| Crystal | Case | Theory | Remark | Result |
|---|---|---|---|---|
| the reaction SiHOH* → OH* + SiH* on Si-terminated hexagonal MoSi2(10-11) | - | RPBE//rev-vdW-DF2 | - | activation barrier from the adsorbed reactant 0.17 eV |
| surface reaction NHN_ads → NH_ads + N_ads on single-crystal Ru(10-15) | - | RPBE//rev-vdW-DF2 | - | activation barrier from the adsorbed reactant 0.30 eV |
| surface reaction Al(CH<sub>3</sub>)<sub>2</sub>Cl(a) → Al(CH<sub>3</sub>)<sub>2</sub>(a) + Cl(a) on the Al termination of θ-CuAl<sub>2</sub>(001) in the presence of preadsorbed N (10.9 atoms per nm²) | supercell area of 1.46 nm² | RPBE//rev-vdW-DF2 | the surface itself rearranges; may include a further rebuilding of the surface | activation barrier from the adsorbed reactant 0.85 eV; reverse activation barrier from the separately adsorbed products 0.05 eV |
| cyclo[CH<sub>2</sub>CH<sub>2</sub>CH<sub>2</sub>CHCH](ads) → cyclo[CH<sub>2</sub>CH<sub>2</sub>CHCHCH](ads) + H(ads) over Si-terminated Mo<sub>5</sub>Si<sub>3</sub> (110) | - | rev-vdW-DF2 | this method missed its lab check | activation barrier from the adsorbed reactant 0.90 eV; energy of the transition state relative to the gas-phase reactant -0.65 eV |
| the reaction CCCC* → 2 C2* on Al/Sc-terminated Al3Sc(111) | - | rev-vdW-DF2 | this method missed its lab check | activation barrier from the adsorbed reactant 0.88 eV |
| SiH<sub>3</sub>CH<sub>2</sub>CHCH<sub>2</sub>* dissociation to SiH<sub>2</sub>CH<sub>2</sub>CHCH<sub>2</sub>* + H* on Si-terminated IrSi(011) (cell axes ordered b < a < c) | - | optB88-vdW//rev-vdW-DF2 | the same calculation in rev-vdW-DF2 missed its lab check; a pose with a barely broken bond is lower; it probably has a faster way to split | activation barrier from the adsorbed reactant 0.38 eV |
| elementary step Nb(CH<sub>3</sub>)<sub>3</sub>Cl<sub>2</sub>* + * → Nb(CH<sub>3</sub>)<sub>3</sub>Cl* + Cl* on NbSi<sub>2</sub>(10-12) with Si termination | - | r2SCAN+rVV10//rev-vdW-DF2 | the same calculation in rev-vdW-DF2 missed its lab check; the barrier may be too low, as DFT didn't follow the whole path | activation barrier from the adsorbed reactant 0.27 eV; energy of the transition state relative to the gas-phase reactant -1.41 eV |
| reaction IrO(cod)* → Ir(cod)* + O* on Ir(211) | cod: 1,5-cyclooctadiene | rev-vdW-DF2 | this method missed its lab check | activation barrier from the adsorbed reactant 0.33 eV |
| the reaction C2H4* → 2 CH2* on Si/Ti-terminated Ti5Si3(0001) | - | rev-vdW-DF2 | this method missed its lab check; the program warned about an electronic state | activation barrier from the adsorbed reactant 1.24 eV; energy of the transition state relative to the gas-phase reactant -0.71 eV |
| surface reaction OOH_ads → OH_ads + O_ads on single-crystal Cu(111) | - | rev-vdW-DF2 | this method missed its lab check | activation barrier from the adsorbed reactant 0.01 eV |
| surface reaction SiH<sub>3</sub>OH_ads → SiH<sub>2</sub>OH_ads + H_ads on single-crystal Mo(110) | - | RPBE//rev-vdW-DF2 | it probably has a faster way to split | activation barrier from the adsorbed reactant 0.26 eV; energy of the transition state relative to the gas-phase reactant -1.65 eV |
| decomposition of adsorbed SiIOC(CH<sub>3</sub>)(CHC(CH<sub>3</sub>)(O)) to adsorbed acetylacetonate and adsorbed SiI on the ruthenium/silicon-terminated (110) face of RuSi in the CsCl structure | acac: acetylacetonate | rev-vdW-DF2 | this method missed its lab check | activation barrier from the adsorbed reactant 0.54 eV |
| SiCl<sub>2</sub>F<sub>2</sub>(a) → SiCl<sub>2</sub>F(a) + F(a) on the Si-terminated (112) face of the tetragonal polymorph of WSi<sub>2</sub> | - | r2SCAN+rVV10//rev-vdW-DF2 | the same calculation in rev-vdW-DF2 missed its lab check | activation barrier from the adsorbed reactant 1.04 eV; energy of the transition state relative to the gas-phase reactant 0.69 eV |
| decomposition of adsorbed CHC(O)CCHCHC to adsorbed CCHCHCCO and adsorbed CH on the Rh(211) surface | - | r2SCAN+rVV10//rev-vdW-DF2 | the same calculation in rev-vdW-DF2 missed its lab check; the slab's lower magnetic state isn't used | activation barrier from the adsorbed reactant 1.09 eV |
| CH<sub>3</sub>CH* dissociation to CH<sub>3</sub>* and CH* on the mixed Ni/Si termination of NiSi(010) (b < a < c setting) | - | rev-vdW-DF2 | this method missed its lab check; the surface itself rearranges | activation barrier from the adsorbed reactant 1.69 eV |
| the reaction AlCl3* → AlCl2* + Cl* on Al-terminated γ-TiAl(110) | - | optB88-vdW//rev-vdW-DF2 | the same calculation in rev-vdW-DF2 missed its lab check | activation barrier from the adsorbed reactant 0.23 eV; energy of the transition state relative to the gas-phase reactant -1.76 eV |
| cyclo[CCHCHCCHCH]* → CHCHCCHCHC* on W(110) | - | RPBE//rev-vdW-DF2 | - | activation barrier from the adsorbed reactant 0.75 eV |
| the reaction BN* → B* + N* on Ni-terminated δ-Ni2Si(100) (axes b < a < c) | - | RPBE//rev-vdW-DF2 | the saddle has no imaginary mode on a rigid slab; the surface itself rearranges | activation barrier from the adsorbed reactant 1.75 eV |
| C<sub>2</sub>H<sub>5</sub>* dissociation to C<sub>2</sub>H<sub>4</sub>* and H* on the Co/Si-terminated CoSi(100) surface with 15.4 preadsorbed Si atoms per nm² | supercell area of 1.17 nm² | RPBE//rev-vdW-DF2 | the surface itself rearranges; the layer rearranges into a higher form than its reference, and a lower one may exist | activation barrier from the adsorbed reactant 1.74 eV; reverse activation barrier from the separately adsorbed products 1.73 eV; energy of the transition state less that on the clean surface, both relative to the gas 0.36 eV |
| the reaction Al(C2H5)2(acac)* → Al(C2H5)(acac)* + C2H5* on Al/Rh-terminated RhAl(110) | acac: acetylacetonate | r2SCAN+rVV10//rev-vdW-DF2 | the same calculation in rev-vdW-DF2 missed its lab check; DFT didn't follow the whole path | activation barrier from the adsorbed reactant 0.28 eV; energy of the transition state relative to the gas-phase reactant -1.70 eV |
| the reaction CH3CH(CH3)NC(CH3)NC(CH)CH3* → CH3CH(CH3)NCCH3* + CH3C(CH)N* on Al/Ni-terminated NiAl(110) | - | r2SCAN+rVV10//rev-vdW-DF2 | the same calculation in rev-vdW-DF2 missed its lab check | activation barrier from the adsorbed reactant 1.05 eV |
| SiHF(ads) → SiH(ads) + F(ads) on Si-terminated RhSi(011) (MnP type, axes b < a < c) | - | RPBE//rev-vdW-DF2 | - | activation barrier from the adsorbed reactant 0.51 eV |
| reaction Si2* → 2 Si* on Si-terminated Mo3Si(110) | - | optB88-vdW//rev-vdW-DF2 | the same calculation in rev-vdW-DF2 missed its lab check | activation barrier from the adsorbed reactant 0.37 eV |
| SiClI<sub>2</sub>* → SiI<sub>2</sub>* + Cl* on Si-terminated TiSi(210) (b < c < a) | - | optB88-vdW//rev-vdW-DF2 | the same calculation in rev-vdW-DF2 missed its lab check; only an estimate, as no saddle converged | activation barrier from the adsorbed reactant 0.00 eV |